When Ni3Sn-type La3Al (P63/mmc) is calculated with r2SCAN meta-GGA, the mean Bader charge (La) is 0.52 e and the mean Bader charge (Al) is -1.56 e.
We ran r²SCAN+rVV10 on hexagonal La5Sb3Br (P63/mcm) and found that its calculated band gap is 0.0 eV.
When MgPd6Pt5 (Cmmm) is calculated with r2SCAN meta-GGA, the states at Fermi level with spin-orbit coupling is 1.24 per eV per atom.
When BiFeO3 (R-3) is calculated with r²SCAN+U, the largest spin moment within a sphere is 4.01 μB. As measured, BiFeO3 (R3c) has an ordered moment of 3.8 μB (for Fe, approximate).
When hexagonal Re3Ba5O15Br (P63cm) is calculated with r2SCAN meta-GGA, the r2SCAN gap without the coupling is 3.07 eV.
When Sc3CoIr2Sn3 (P-62m) is calculated with r2SCAN meta-GGA, the bulk modulus is 137 GPa.
When orthorhombic MoGa2MnO8 (Cmmm) is calculated with r²SCAN+U, the mean Bader charge (Mn) is 2.05 e, the mean Bader charge (Ga) is 2.05 e, the mean Bader charge (Mo) is 2.97 e and the mean Bader charge (O) is -1.14 e.
We ran r2SCAN meta-GGA on SrPtZn2Al (Imm2) and found that its field gradient Vzz (Sr) is 4.49 ×10²¹ V/m², its field gradient's asymmetry (Sr) is 0.34, its quadrupole coupling size (Sr) is 33.1 MHz, its highest NQR line (Sr) is 5.46 MHz, its field gradient Vzz (Al) is 1.80 ×10²¹ V/m² and its field gradient's asymmetry (Al) is 0.06.
We ran r²SCAN+rVV10 on tetragonal SnCaP (P4/nmm) and found that its unscreened plasma energy of free electrons is 4.49 eV, its least unscreened plasma energy over polarisations is 1.85 eV, its lowest plasmon is 1.76 eV, its width of clear window above plasmon is 0.00 eV, its sunlight absorbed by an opaque piece is 53 % and its daylight through a 10 nm film is 44 %.
We ran r²SCAN+rVV10 on orthorhombic SnIn4Te7 (Pmn21) and found that its electron effective mass is 0.49 electron masses.
When Y3Zr3IrTe2 (P-62m) is calculated with r2SCAN meta-GGA, the plasma frequency is 2.78 eV, the rms Fermi velocity is 3.13 ×10⁵ m/s, the resistivity times mean free path is 20.4 ×10⁻¹⁶ Ω m², the lowest plasma frequency is 1.63 eV, the highest plasma frequency is 4.22 eV and the resistivity times mean free path along best axis is 8.99 ×10⁻¹⁶ Ω m².
When orthorhombic Pd2CrSi3 (Pmc21) is calculated with r2SCAN meta-GGA, the largest spin moment within a sphere is 0.57 μB and the best other order less best altermagnet is -5.5 meV per magnetic atom.
When monoclinic MoP2O7 (P21/c) is calculated with r²SCAN+U shifted to the HSE06 gap, the refractive index at 589 nm (at 24° from a) is 1.84, the refractive index at 589 nm (along b) is 2.02 and the refractive index at 589 nm (at 44° from c) is 2.15.
We ran r2SCAN meta-GGA on tetragonal Bi2LaO4I (P4/mmm) and found that its electron effective mass is 0.25 electron masses.
When tetragonal Cu3Ra2O4Br2 (I4/mmm) is calculated with HSE06 hybrid DFT, the calculated least direct gap is 2.87 eV.
We ran r2SCAN meta-GGA on cubic Nb6SbTe (Pm-3) and found that its formation energy is -0.3 eV per atom.
We ran r²SCAN+rVV10 on NH4Eu(SO4)2 (P21/c) and found that its hole mass within layers is 12 m_e, its hole density of states mass is 8.3 m_e, its effective density of valence states at 300 K is 6e+20 per cm³, its distance to the next valence band of its spin is 0.00 eV and its distance to the valence top of the other spin is 0.08 eV.
When tetragonal Al4Au3NiCa2 (P-4m2) is calculated with r2SCAN meta-GGA, the wavelength (dip in reflectance) is 480 nm and the reflectance (dip in reflectance) is 59 %.
When hexagonal In3Au2Pd3 (P63/mcm) is calculated with r2SCAN meta-GGA, the nearest neighbours (Pd–In) is 2.67 Å and the nearest neighbours (Au–Au) is 2.72 Å.
When monoclinic ZnCu2TeO6 (C2/c) is calculated with r²SCAN+U, the formation energy is -1.1 eV per atom.
When tetragonal PtNi12Ge3 (P4/mmm) is calculated with r2SCAN meta-GGA, the site moments (Pt) is 0.34 μB.
We ran r2SCAN meta-GGA on Ag6ZnSb (P-1) and found that its mean Bader basin volume (Ag) is 18.5 Å³, its mean Bader basin volume (Zn) is 15.4 Å³ and its mean Bader basin volume (Sb) is 24.2 Å³.
When monoclinic KPBr4 (P21/c) is calculated with r²SCAN+rVV10, the volume is 33 Å³ per atom.
When rhombohedral Y8Ge3PS4 (R-3m) is calculated with r2SCAN meta-GGA, the reflectance (450 nm) is 31 %, the reflectance (550 nm) is 33 %, the reflectance (633 nm) is 36 % and the reflectance (650 nm) is 36 %.